ordered Ba0.5Sr0.5Ag2GeSi in Amm2, No. 38, under biaxial strain of +3% in the (001) plane by HSE06 hybrid DFT -> calculated electronic band gap 0.00 eV
AgScSrTe3 in Cmcm, No. 63 by r2SCAN meta-GGA -> enthalpy of formation -1.29 eV/atom